Calculated properties

1. VCl4·HN(CH3)2 adduct preceding gas-phase protolysis to V(N(CH3)2)Cl3 and HCl, multiplicity: doublet: ωB97X-D3(BJ) distance between the V and Cl atoms whose bond is broken in the reaction 2.16 Å, V-Cl Mayer bond order (bond broken by the reaction) 1.10, distance between the H and N atoms whose bond is broken in the reaction 1.02 Å, H-N Mayer bond order (bond broken by the reaction) 0.94, r(V–N) for the bond made in the reaction 2.24 Å, Mayer bond order of the V–N bond formed in the reaction 0.44
2. homogeneous gas-phase protolytic reaction between VOCl3 and CH3OH producing VO(CH3O)Cl2 and HCl: ωB97X-D3(BJ) internuclear separation of the reacting V–Cl bond in the first reactant 2.12 Å, Mayer bond order (MBO) of the reactive V–Cl bond in the first reactant 1.12, V partial charge in the first reactant (Hirshfeld scheme) 0.45 e, reacting H-O bond distance in reactant 2 0.96 Å, Mayer's bond order for the reacting hydrogen-oxygen bond in the second-listed reactant 0.98